formula	space group	method	result
K2MnS2	No. 72	r²SCAN	average spin moment m_s per Mn site including the moments it induces 4.81 Bohr magnetons
Sr2Pd3AuAs4	No. 115	r²SCAN	L* (CIELAB colour) 74; colour parameter a* 4; CIELAB yellow-blue coordinate b* 18; C*_ab 19
RbCrSnS4	Pm	r2SCAN+rVV10	formation energy per atom -1.0 eV atom⁻¹
HfTi2Pd9	No. 123	r²SCAN	avg. Bader charge (Hf) 1.85 e; avg. Bader charge (Ti) 1.57 e; avg. Bader charge (Pd) -0.55 e